Simulation summary

BaZn12 (110) (space group I4/mmm) by RPBE (remark: relaxed again to a volume 9% larger than its try's) -> adsorption energy of H by RPBE 0.10 eV, adsorption energy of OH by RPBE -0.40 eV, adsorption energy of H less that of OH by RPBE 0.50 eV
Hf4BN2 (130) (space group Cmcm) by RPBE -> adsorption energy of H by RPBE -1.25 eV
TiMoB (space group Cmcm), (010) surface by RPBE -> adsorption energy of H by RPBE -0.61 eV
Rb2In3 (101) (space group I4/mmm) by RPBE (remark: relaxed again to a volume 12% larger than its try's) -> adsorption energy of H by RPBE 0.05 eV
Nb7Te6 (110) (space group P-1) by RPBE -> adsorption energy of H by RPBE -0.19 eV, adsorption energy of H less that of N by RPBE 0.94 eV
SrIr4Ge6 (space group I-42m) by RPBE -> adsorption energy of H by RPBE -0.63 eV, adsorption energy of CO by RPBE -1.958 eV, adsorption energy of H less that of CO by RPBE 1.33 eV
Ag6In (10-10) (space group R-3) by RPBE (remark: relaxed again to a volume 8% larger than its try's) -> adsorption energy of H by RPBE 0.32 eV
Hf2Be17 (0001) (space group R-3m) by RPBE -> adsorption energy of H by RPBE -0.75 eV, adsorption energy of S by RPBE -3.16 eV, adsorption energy of H less that of S by RPBE 2.41 eV
HfZrN2 (10-14) (space group R-3m) by RPBE -> adsorption energy of H by RPBE -0.247 eV
YGa6 (201) (space group P4/nbm) by RPBE -> adsorption energy of H by RPBE 0.04 eV, adsorption energy of S by RPBE -1.37 eV, adsorption energy of H less that of S by RPBE 1.42 eV
Sc5Rh4Si10 (221) (space group P4/mbm), slab: large by RPBE -> adsorption energy of H by RPBE -0.69 eV
Ni3B (space group Pnma) by RPBE -> adsorption energy of H by RPBE -0.49 eV
Zr3GeN (010) (space group Cmcm), slab: large by RPBE -> adsorption energy of H by RPBE -0.82 eV
WAl (001) (space group P4/nmm) by RPBE -> adsorption energy of H by RPBE 0.134 eV
Ce2Cu2Zn (space group C2/m), (11-2) surface by RPBE -> adsorption energy of H by RPBE -0.452 eV, adsorption energy of CO by RPBE -2.04 eV, adsorption energy of H less that of CO by RPBE 1.59 eV
Gd2RuGa4Sn2 (001) (space group I4/mmm) by RPBE -> adsorption energy of H by RPBE 0.42 eV, adsorption energy of CO by RPBE -0.41 eV, adsorption energy of H less that of CO by RPBE 0.83 eV
NiRhSb6 (space group C2/m) by RPBE -> adsorption energy of H by RPBE 0.01 eV, adsorption energy of S by RPBE -0.184 eV, adsorption energy of H less that of S by RPBE 0.19 eV
Ni7Si3 (space group C2/m) by RPBE -> adsorption energy of H by RPBE -0.57 eV
Zr3Si (space group P42/n) by RPBE (remark: −1.17 eV on another face) -> adsorption energy of H by RPBE -0.94 eV
β-CoGa (110) by RPBE -> adsorption energy of H by RPBE -0.30 eV, adsorption energy of OH by RPBE 0.27 eV, adsorption energy of H less that of OH by RPBE -0.58 eV
Nb2Sn (110) (space group P42/mnm), slab: large by RPBE -> adsorption energy of H by RPBE -0.99 eV
Mg3Au6Zn (space group P21/m) by RPBE -> adsorption energy of H by RPBE 0.17 eV
Mg3Au (space group P63/mmc) by RPBE -> adsorption energy of H by RPBE -0.125 eV, adsorption energy of CO by RPBE -0.32 eV
Ni3GaGe2 (space group P6/mmm), (0001) surface by RPBE -> adsorption energy of H by RPBE -0.439 eV, adsorption energy of CO by RPBE -1.25 eV, adsorption energy of H less that of CO by RPBE 0.82 eV
AgIn3P2Te2 (001) (space group P-4m2) by RPBE (remark: relaxed again to a volume 8% larger than its try's) -> adsorption energy of H by RPBE 1.51 eV
Nb2S (001) (space group C2/m) by RPBE -> adsorption energy of H by RPBE -0.12 eV, adsorption energy of Cl by RPBE -1.37 eV, adsorption energy of H less that of Cl by RPBE 1.25 eV
TiNiZn2 (110) (space group F-43m), slab: large by RPBE -> adsorption energy of H by RPBE -0.73 eV, adsorption energy of OH by RPBE -1.255 eV, adsorption energy of H less that of OH by RPBE 0.53 eV
Tb4Zn5Ge6 (space group Cmc21) by RPBE (remark: −0.24 eV on another face) -> adsorption energy of H by RPBE -0.52 eV
Nb (110), slab: large by RPBE -> adsorption energy of H by RPBE -0.78 eV
Mg3Ag4In (space group R-3m) by RPBE -> adsorption energy of H by RPBE 0.154 eV, adsorption energy of CO by RPBE -0.22 eV, adsorption energy of H less that of CO by RPBE 0.38 eV
Sc4PdTe (001) (space group Pnma) by RPBE -> adsorption energy of H by RPBE -1.07 eV, adsorption energy of S by RPBE -3.67 eV, adsorption energy of H less that of S by RPBE 2.60 eV
Ta5N6 (space group P63/mcm) by RPBE -> adsorption energy of H by RPBE -0.885 eV